Computed values

With r2SCAN+rVV10, we obtain for ZrTeS (space group P6<sub>3</sub>mc, #186) a Zr 4d orbital occupancy per atom of 2.7, a Te 5s orbital occupancy per atom of 1.8, a tellurium 5s band centre (filled states only, Fermi level at zero) of -11.19 eV, a Te 5p orbital occupancy per atom of 4.3, a tellurium 5p band centre (filled states only, Fermi level at zero) of -2.66 eV and a S 3p orbital occupancy per atom of 4.6.

With r2SCAN+rVV10, we obtain for BaAgVTe<sub>3</sub> (space group P2<sub>1</sub>/m, #11) a g(E<sub>F</sub>) of 0.34 per eV per atom.